First-principles data

When a 2D form of monoclinic BiSbTe₃ (space group #11) (layer count 1) is calculated with rVV10, the electron affinity χ is 4.5 eV.
When a 2D form of monoclinic SSe₃SnZr (space group #8) (layer count 2) is calculated with r2SCAN+rVV10 (remark: doubtful), the electron affinity χ is 5.4 eV.
We ran HSE06 on rhombohedral ordered Si₀.₅Ge₀.₂₅Sn₀.₂₅ (112̄0) (space group #160) (slab thickness 8.2 Å, H-passivated) and found that its electron affinity χ is 3.1 eV.
We ran WC on the (100) surface of InAl2Sb3 (space group I-4m2) (11.1 Å film) and found that its electron affinity χ is 4.2 eV.